Formula & System & Method & Remark & Activation barrier from the separately adsorbed reactants [eV] \\
\hline
reaction Mo(N(CH3)2)* + H* → Mo* + HN(CH3)2* on Mo(111) & - & RPBE//rev-vdW-DF2 & a lower minimum lies just before the saddle & 1.59 \\
the reaction CH3C(C)CHC(CH3)CHO* + O* → CH3C(C)CHC(CH3)CO* + OH* on Ru(0001) & - & r2SCAN+rVV10//rev-vdW-DF2 & the same calculation in rev-vdW-DF2 missed its lab check; a lower path, on which other bonds change too, may exist & 1.72 \\
fluorine-assisted abstraction N2H4* + F* → NH2NH* + HF* on Ir(111) precovered with 7.8 F per nm² & surface cell area 1.03 nm² & RPBE//rev-vdW-DF2 & a lower minimum lies just before the saddle & 0.55 \\